formula & symmetry & case & theory & remark & CBM depth below vacuum [eV] \\
\hline
W4SSe7 & Cm & sheet, 1 layer & HSE06@PBE & doubtful & 3.15 \\
In2SeS & P63mc & sheet, 2 layers & PW91 & doubtful & 4.62 \\